First-principles data

- barium tin lead sulfide Ba₂SnPbS₄ [P2₁, #4]: PBE mixing enthalpy with respect to P21/c BaSnS₂ and P21/c BaPbS₂ 2.314 meV/atom